Simulation summary

formula & method & remark & result \\
\hline
amorphous Ta58La42 oxide & DFT (r2SCAN) & a learned potential made the glass & low-frequency dielectric constant 20.1 \\
amorphous Sn58Ga30W12 oxide & r²SCAN+rVV10 & a learned potential made the glass & ρ 6.382 g/cm^3; elastic modulus (E) 114 GPa; mean cation coordination number 5.50; mean bond length 1.998 Å; per-atom formation energy -1.87 eV atom⁻¹ \\
non-crystalline Sb$_{0.32}$S$_{0.3}$Ge$_{0.25}$Te$_{0.13}$ & DFT (r2SCAN) & a learned potential made the glass & low-frequency dielectric constant 26.8 \\
non-crystalline Zn$_{0.69}$Ge$_{0.2}$Al$_{0.11}$O$_{1.25}$ & r²SCAN with HSE06's shift & a learned potential made the glass & n (λ = 633 nm) 1.905 \\
non-crystalline Te$_{0.67}$Ge$_{0.2}$Se$_{0.13}$ & r²SCAN+rVV10 & a learned potential made the glass & ρ 5.280 g/cm^3; elastic modulus (E) 20.1 GPa; average coordination number Z 2.51; mean bond length 2.658 Å; per-atom formation energy 0.0330 eV atom⁻¹ \\
non-crystalline Zr$_{0.31}$Ti$_{0.28}$Al$_{0.26}$Hf$_{0.15}$O$_{1.87}$ & r²SCAN with HSE06's shift & a learned potential made the glass & theoretical optical gap E$_{opt}$ from Tauc extrapolation 4.34 eV; n (λ = 633 nm) 2.119 \\
non-crystalline Si$_{0.5}$La$_{0.34}$B$_{0.16}$O$_{1.75}$ & DFT (r2SCAN) & a learned potential made the glass & low-frequency dielectric constant 10.6 \\
non-crystalline Hf$_{0.69}$Al$_{0.17}$Y$_{0.14}$O$_{1.85}$ & r²SCAN with HSE06's shift & a learned potential made the glass & theoretical optical gap E$_{opt}$ from Tauc extrapolation 5.56 eV; n (λ = 633 nm) 2.020 \\